DFT results

According to PET-OMAD-S (machine-learned potential), monoclinic Ga₂AlN₂As [Cm, monoclinic] has a lowest zone-center optical phonon frequency (negative if imaginary) of 121.1 cm-1. At the MACE-MPA-0 (machine-learned potential) level, trigonal GeSi₁₀C [P3m1, trigonal] ((0001)-plane biaxial strain: -3%) shows a lowest zone-center optical phonon frequency (negative if imaginary) of 57.49 cm-1. At the DFT-r2SCAN level, kagome FeGe (uniaxial strain ∥ [11̄00]: -2.4%) shows a lowest zone-center optical phonon frequency (negative if imaginary) of 112.8 cm-1. At the WC level, cubic Mg₃La [Pm3̄m, cubic] shows a lowest zone-center optical phonon frequency (negative if imaginary) of 147.7 cm-1. At the PET-OMat-S (machine-learned potential) level, D022 NbPd₃ [I4/mmm, tetragonal] ((110)-plane biaxial strain: -1.5%) shows a lowest zone-center optical phonon frequency (negative if imaginary) of 150.8 cm-1. According to PET-OMat-S (machine-learned potential), cubic ZrRhCoAl [F4̄3m, cubic] (remark: not the ground state) has a lowest zone-center optical phonon frequency (negative if imaginary) of 169.0 cm-1. According to DFT-PBEsol, orthorhombic ZnHgS₂ [Pmn2₁, orthorhombic] ((001) biaxial strain, ε∥ = +1.5%, ε⊥ = 0) has a lowest zone-center optical phonon frequency (negative if imaginary) of 21.66 cm-1. According to DFT-PBEsol, rhombohedral Ti₃Mo₃RhCu [R3, rhombohedral] has a lowest zone-center optical phonon frequency (negative if imaginary) of 115.5 cm-1, a ρab (phonon-limited, 300 K) of 114.6 micro-ohm cm, a c-axis ρe-ph at 300 K of 87.49 micro-ohm cm, an electron-phonon mass enhancement parameter λ of 0.712 and a conduction-electron mean free path at 300 K of 1.849 nm. At the MACE-MPA-0 (machine-learned potential) level, Ti4Al3 [P6/mmm] shows a lowest zone-center optical phonon frequency (negative if imaginary) of 106.2 cm-1. At the PBEsol+D3 level, cubic In₄P₃Bi [P4̄3m, cubic] (at the lattice parameters of In₄As₃Bi) shows a lowest zone-center optical phonon frequency (negative if imaginary) of 46.93 cm-1. According to revPBE0, orthorhombic AlNbO₄ [Pnc2, orthorhombic] (uniaxial strain ∥ [100]: +2.4%) has a lowest zone-center optical phonon frequency (negative if imaginary) of 141.0 cm-1. According to r²SCAN+D3(BJ), monoclinic BiSbSTe₂ [Cm, monoclinic] (uniaxial strain ∥ [010]: +2%) has a lowest zone-center optical phonon frequency (negative if imaginary) of -50.12 cm-1. At the DFT-PBEsol level, tetragonal Cu₂MnSiSe₄ [I4̄2m, tetragonal] shows a lowest zone-center optical phonon frequency (negative if imaginary) of 50.05 cm-1. According to PET-MAD-S 1.6 (machine-learned potential), cubic LiZrCu₄ [F4̄3m, cubic] has a lowest zone-center optical phonon frequency (negative if imaginary) of 120.2 cm-1. At the MACE-MPA-0 (machine-learned potential) level, trigonal HfNb₂Au₉ [P3̄m1, trigonal] shows a lowest zone-center optical phonon frequency (negative if imaginary) of -42.41 cm-1. At the DFT-HSE06 level, trigonal Ni₂Zn₂Ge [P3̄m1, trigonal] shows a lowest zone-center optical phonon frequency (negative if imaginary) of 124.7 cm-1. According to DFT-PBEsol, Ta3AuZn2 [P4/mmm] (on the lattice of Ta3CuZn2) has a lowest zone-center optical phonon frequency (negative if imaginary) of 81.43 cm-1. At the PET-OMAD-S (machine-learned potential) level, monoclinic Cd₃Zn₃S₂Te₄ [Cm, monoclinic] shows a lowest zone-center optical phonon frequency (negative if imaginary) of 21.25 cm-1. According to DFT-r2SCAN, chalcopyrite MgSiAs₂ ((100)-plane biaxial strain: +1.6%) has a lowest zone-center optical phonon frequency (negative if imaginary) of 86.41 cm-1, an orientation-averaged phonon thermal conductivity at 300 K of 22.01 W/m-K, a κ_lat ⊥ c at 300 K of 21.76 W/m-K, a lattice thermal conductivity κL along c at 300 K of 22.52 W/m-K and an isotropic average of the lattice thermal conductivity tensor at 300 K in the absence of isotopic disorder of 22.26 W/m-K. According to EAM (force field), orthorhombic Ag₄Al [Immm, orthorhombic] has a lowest zone-center optical phonon frequency (negative if imaginary) of 52.48 cm-1. According to vdW-DF3-opt1, tetragonal MgHgTe₂ [P4̄m2, tetragonal] ((001)-plane biaxial strain: -1%) has a lowest zone-center optical phonon frequency (negative if imaginary) of 24.22 cm-1. According to DFT-PBEsol, tetragonal TaNi₃Al₂ [P4/mmm, tetragonal] has a lowest zone-center optical phonon frequency (negative if imaginary) of 114.7 cm-1, a ρab (phonon-limited, 300 K) of 11.68 micro-ohm cm, a c-axis ρe-ph at 300 K of 16.49 micro-ohm cm and a conduction-electron mean free path at 300 K of 7.517 nm. At the PBEsol+D4+SOC level, rhombohedral RbK₄CuSb₂ [R3̄m, rhombohedral] shows a lowest zone-center optical phonon frequency (negative if imaginary) of 39.00 cm-1. According to SG4, tetragonal TiRhCu₂ [P4/mmm, tetragonal] has a lowest zone-center optical phonon frequency (negative if imaginary) of 167.1 cm-1. At the r²SCAN+D3(BJ) level, Li2ZrCl6 [R-3] shows a lowest zone-center optical phonon frequency (negative if imaginary) of 95.18 cm-1. According to DFT-PBEsol, cubic NbPtGa [F4̄3m, cubic] has a lowest zone-center optical phonon frequency (negative if imaginary) of 191.4 cm-1. At the PET-OMat-S (machine-learned potential) level, tetragonal CaRu₂P₂ [I4/mmm, tetragonal] (at the lattice parameters of YbRu₂P₂) shows a lowest zone-center optical phonon frequency (negative if imaginary) of 162.0 cm-1. At the DFT-HSE06 level, tetragonal NbNi₂Ag [P4/mmm, tetragonal] shows a lowest zone-center optical phonon frequency (negative if imaginary) of 103.2 cm-1. At the HSE06+D3 level, monoclinic In₂TeS₄ [C2/m, monoclinic] shows a lowest zone-center optical phonon frequency (negative if imaginary) of -107.6 cm-1. At the DFT-PBEsol level, Na3Ag3Sb2 [R-3m] (+1% uniaxial strain along [0001]) shows a lowest zone-center optical phonon frequency (negative if imaginary) of 42.47 cm-1. According to DFT-r2SCAN, cubic InAl₃As₄ [P4̄3m, cubic] has a lowest zone-center optical phonon frequency (negative if imaginary) of 75.65 cm-1, an orientation-averaged phonon thermal conductivity at 300 K of 31.67 W/m-K and an isotropic average of the lattice thermal conductivity tensor at 300 K in the absence of isotopic disorder of 31.76 W/m-K. At the DFT-HSE06 level, YZrSn4 [F-43m] shows a lowest zone-center optical phonon frequency (negative if imaginary) of -66.49 cm-1.